Compound & Space group & Case & Theory & Remark & Result \\
\hline
monoclinic HfO2 & P21/c & In on Hf's site next to interstitial H, in its lowest form at each charge & hybrid DFT (HSE06) & the pair may not be bound; not checked against measurements & (0/2-) level relative to the valence band maximum 4.36 eV; ∂(ε(0/-2) − E$_{VBM}$)/∂P 11 meV/GPa; linear pressure coefficient of E$_{CBM}$ − ε(0/-2) -11 meV/GPa \\
rutile (titanium dioxide) & - & substitutional rhodium impurity at the titanium site, charge 0, spin 1/2, about C2h symmetry, nucleus: O with 2 Ti at 1.93 to 1.98 Å and 1 Rh at 1.98 Å, 1.98 Å from the atom with the most spin, mean of 2 alike & hybrid DFT (HSE06) & - & oxygen-17 hyperfine interaction tensor eigenvalue closest to zero 3.53 MHz; principal component of A(¹⁷O) with the second-largest magnitude 5.49 MHz; ¹⁷O A-tensor eigenvalue of largest magnitude -20.6 MHz; core spin-polarisation contribution to A$_{iso}$(¹⁷O) 5.79 MHz \\
Al substituting for Si at the coherent interface of C54 TiSi2(001) with O-terminated α-quartz SiO2(0001) & - & substituting on the most open Si site, one solute atom per 0.59 nm², matched at 1:1 surface cells, rotated by 0.1°, SiO2 strained by -2.9% and -3.4%, with a the shortest axis and c the longest & DFT (r2SCAN) & not checked against measurements; an idealized interface, with no sites tried inside the SiO2 & segregation energy relative to a substitutional site in bulk TiSi$_2$ (negative = favorable segregation) -0.30 eV \\
otherwise hydrogen-terminated InN(0001) 2×2 surface with nitrogen adatoms & - & reaction C2H5* → C2H5(g) (desorption of a radical) at a surface N adatom, co-adsorbed H on an adjacent In, slab supercell with 1.30 nm² surface area per side & rev-vdW-DF2//r2SCAN+rVV10 & not checked against measurements & calculated desorption energy 3.90 eV \\
parallel bilayer of CdBr2 with its upper layer shifted 5/6 of the cell's long diagonal from AbC CaB stacking & - & upper-case anion and lower-case cation sites, lettered from below, AbC AbC located at 1/3 & r2SCAN+rVV10 & not checked against measurements & ΔE$_{stack}$ vs. AbC AbC 39.70 meV per unit cell; interlayer separation measured between the facing planes of atoms 3.585 Å \\
zinc oxide & - & copper-tin pair ($\mathrm{Cu_{Zn}}$–$\mathrm{Sn_{Zn}}$), lowest-energy structure taken separately for each charge & DD-r2SCAN & its two charges lie on unlike sites or axes; not checked against measurements & (2+/1+) level relative to the valence band maximum 2.37 eV; ∂(ε(+2/+1) − E$_{VBM}$)/∂P -4 meV/GPa; linear pressure coefficient of E$_{CBM}$ − ε(+2/+1) 20 meV/GPa \\
bare m-WO$_3$(001) & - & band of the Mo-O stretch of O bonded to Mo (one mode per cell) at the reacting site after the step MoO2Cl2 → MoO2Cl* + Cl*, 1.1 nm² supercell & DFT-PBEsol & such values missed their lab check in r2SCAN+rVV10; the product may have lower forms & wave number (harmonic) 1016 cm^-1 \\
molybdenum monocarbide & P$\bar{6}$m2, No. 187 & vacancy-mediated rhenium diffusion, substitutional on the Mo site, paired with V_Mo & PBEsol on r2SCAN geometries & the same calculation in r2SCAN missed its lab check; a structure wasn't relaxed in its final electronic state & Q at fixed vacancy concentration 3.42 eV \\
amorphous In-Ga-Zn oxide (In:Ga:Zn = 2:1:2) & - & O atom (bonded to 1 In, 1 Ga and 2 Zn; 2.74 Å from the defect) at an O vacancy (charge 0; the missing O was bonded to 2 In, 1 Ga and 1 Zn; nearest metals Zn at 1.5 Å, Ga at 1.6 Å, In at 2.7 Å, In at 2.7 Å and Zn at 3.2 Å) & DFT (r2SCAN) & such values missed their lab check; a learned potential made the glass & ¹⁷O C_Q -4.21 MHz; electric-field-gradient (EFG) asymmetry η 0.25 \\
AlN(10$\bar{1}$0) with 1 ML of OH on Al and 1 ML of H on N (1 ML = one per top-layer atom of that element) & - & Si atom (bonded to 4 Cl, and to 2 O of the surface) of intact adsorbed SiCl4, at a coverage of 1.08/nm² & HSE06 ΔSCF on r2SCAN+rVV10 geometries & not checked against measurements; the surface is metastable, as it has a lower form; at best metastable, as a reacted form is lower & Si 2p3/2 core-level shift with respect to Si bound to 4 Cl atoms in gaseous SiCl$_4$ -2.13 eV \\
β-silicon nitride & P6$_3$/m, No. 176 & germanium-silicon pair ($\mathrm{Ge_{Si}}$–$\mathrm{Si_{N}}$), charge +2, spin 1/2, on the N site with 3 Si at a mean 1.74 Å, about Cs symmetry, nucleus: N with 3 Si at 1.73 to 1.74 Å, 3.32 Å from the atom with the most spin, mean of 2 alike & hybrid DFT (HSE06) & - & isotropic ¹⁴N hfcc 12.8 MHz; nitrogen-14 anisotropic hyperfine parameter (A∥ − a)/2 1.75 MHz; e²Qq/h (¹⁴N) -2.34 MHz; EFG asymmetry (V$_{xx}$ − V$_{yy}$)/V$_{zz}$ 0.02; atomic spin population (Voronoi partitioning) 0.036 electrons; integrated s spin density inside the atomic PAW sphere 0.004 electrons \\
a Si vacancy near the interface of Si3N4 on Si(001) & - & 2.5 Å into the Si from interface 1, at a site bonded to 4 Si & HISS & one site in one model; includes a wider rearrangement of the stack; the carrier is trapped on other atoms nearby; its rebonding leaves an atom further out short of a bond; not converged with the cell's size; the same calculation in HSE06 missed its lab check & E(+1/0) − E$_V$, with E$_V$ of Si 0.71 eV; E(0/-1) − E$_V$, with E$_V$ of Si 0.86 eV; E(-1/-2) − E$_V$, with E$_V$ of Si 1.35 eV \\
Ga-Zn-O in the amorphous phase (Ga:Zn at. ratio 2:1) & - & O atom (neighbours Ga at 1.83 Å (which has 4 O), Zn at 1.89 Å (3 O), Zn at 2.06 Å (4 O); 3.32 Å from the defect) at an O vacancy (charge 0; the missing O was bonded to 2 Ga and 1 Zn; nearest metals Ga at 1.2 Å, Ga at 1.5 Å, Zn at 2.7 Å, Ga at 3.5 Å and Zn at 3.6 Å) & HSE06 ΔSCF on r2SCAN geometries & not checked against measurements; a learned potential made the glass; includes a lasting rearrangement of the glass & core-electron binding energy shift ΔCEBE of O 1s from the O mean in the defect-free film -0.55 eV \\
Be-substituted Pbca Hf$_{0.5}$Zr$_{0.5}$O$_2$ (antipolar orthorhombic), Be/(all cations) = 3.12%, compensating O vacancy site fraction = 1.56% & - & Zr$_{16}$Hf$_{15}$BeO$_{63}$ SQS supercell, one configuration, matched to the polar phase's (001) plane at -2% biaxial strain, own lowest-energy orientation & r2SCAN+rVV10 & not checked against measurements & energy relative to the polar o-phase (Pca2_1) film -38.9 meV per formula unit \\
In-Zn-O in the amorphous phase (In:Zn at. ratio 1:1) & - & O atom (bonded to 3 In and 1 Zn; 3.45 Å from the defect) at an O vacancy (charge +2; the missing O was bonded to 2 In and 2 Zn; nearest metals In at 2.2 Å, Zn at 2.3 Å, Zn at 2.5 Å, In at 2.7 Å and Zn at 2.9 Å) & LAK on r2SCAN geometries & such values missed their lab check; a learned potential made the glass; includes a lasting rearrangement of the glass & ¹⁷O C_Q -0.89 MHz \\
H$_2$O* dissociation to OH* and H* on the Ir(211) surface with 1.6 preadsorbed EtCp ligands per nm² & - & 1.82 nm² surface supercell & harmonic transition-state theory on optB88-vdW//rev-vdW-DF2 & the same calculation in rev-vdW-DF2 missed its lab check on clean surfaces' barriers; any barrier to entering the layer is left out & log10 of the reactive uptake coefficient at 300 °C, excluding site blocking by the layer -0.7 \\
Al$_3$Ru$_2$ & I4/mmm, No. 139 & substitutional niobium impurity at the ruthenium site & optB86b-vdW on r2SCAN geometries & not checked against measurements & solution energy of Nb relative to bulk Nb and bulk Ru 1.73 eV \\
In-Ga-O in the amorphous phase (In:Ga at. ratio 3:1) & - & O atom (neighbours Ga at 1.89 Å (which has 4 O), Ga at 1.93 Å (4 O), In at 2.30 Å (6 O), In at 2.32 Å (5 O)), defect-free, melt-quenched sample 6, broadened by 1 eV, energy scale aligned to the experimental peak of ZnO & r2SCAN with half a core hole & such values missed their lab check; a learned potential made the glass & O K-edge absorption onset at a cross section of 0.25 Mb 532.90 eV; absorption-weighted mean photon energy ⟨E⟩ at the O K edge from 528 to 548 eV 538.68 eV; E$_{peak}$ of the O K-edge absorption (single peak) 537.5 eV \\
Ge(100)-(2×1), with one H on each dimer atom & - & band of the symmetric Hf-N stretch of N bonded to two C and Hf (mixed with the rock of CH3 bonded to N; symmetric N-C stretch of CH3 bonded to N; one mode per cell) at the reacting site after the step Ge-H* + Hf(NMe2)4 → Ge-Hf(NMe2)3* + HNMe2, 1.3 nm² cell & DFT-PBEsol & the product may have lower forms & mean internuclear distance r of the bonds taking part in the stretch 2.004 Å \\
reaction Ru(dmbd)(CO)3(g) + 2 CH3CH2OH(g) → Ru(s) + 2 CH3CHO(g) + 2 CH3CCH(g) + 3 HCHO(g) & - & dmbd: 2,3-dimethylbutadiene & ωB97M(2) with measured sublimation enthalpies & the same calculation in ωB97M-V missed its lab check & reaction enthalpy ΔH at T = 298 K 7.24 eV \\
transition state of the gas-phase protolysis Ti(CH3)2Cp2 + HCl → Ti(CH3)Cp2Cl + CH4 & - & singlet PES & ωB97X-D3(BJ) & - & bond-breaking Ti···C distance 2.24 Å; Mayer bond order for the Ti-C bond being cleaved 0.81; bond-breaking H···Cl distance 1.55 Å; Mayer bond order for the H-Cl bond being cleaved 0.55; forming Ti–Cl bond length 3.65 Å; BO_Mayer(Ti–Cl) of the forming bond 0.15 \\
pseudomorphic Al$_{0.25}$Ga$_{0.75}$N/GaN(0001) & - & Ga atom (bonded to 3 N at 1.96 to 2.00 Å; 1.9 Å from the defect's centre; 3.5 Å into the Al0.25Ga0.75N from the interface at the N face (000-1) of GaN) at an N vacancy (charge 0; spin moment 1 μB; 4.1 Å into the Al0.25Ga0.75N from the interface at the N face (000-1) of GaN) in a stack & r2SCAN ΔSCF on HSE06 geometries & atoms' shifts narrowly missed their lab check; one small model of the interface; the alloy is an ordered stand-in; the mean of any spin-split line & change in the same atom's Ga 2p binding energy on introducing the defect -0.31 eV \\
O-vacancy defect near the interface between SiO$_2$ and Ge(001) & - & 0.5 Å into the amorphous SiO2 from interface 1, total charge 0, reaction: Si-Ge + H2O → Si-OH + H-Ge & DFT (r2SCAN) & one path at one site in one model; may include a change elsewhere in the stack; more than one step, with one saddle converged; only H's modes are counted, with one too many at the saddle; not checked against measurements & vibrational zero-point term in the forward activation barrier for ¹H -0.085 eV; zero-point energy contribution to the forward reaction barrier for deuterium -0.060 eV; ZPVE correction to the reverse reaction barrier with H 0.017 eV; ZPE(transition state) − ZPE(final state) for deuterium 0.012 eV; zero-point energy correction to the reaction energy, with hydrogen -0.101 eV; reaction-energy shift from zero-point motion for ²H -0.072 eV \\
reduced-density amorphous InGaZnO$_4$ (ρ = 5.24 g cm⁻³) & - & Zn atom (bonded to 4 O; 2.52 Å from the defect) at interstitial H (charge +1; as a hydroxyl; nearest metals Zn at 2.5 Å, In at 2.7 Å, Zn at 3.0 Å, Zn at 3.1 Å and Ga at 3.4 Å) & HSE06 on r2SCAN geometries & such values missed their lab check; a learned potential made the glass; includes a lasting rearrangement of the glass & ⁶⁷Zn C_Q 19.9 MHz \\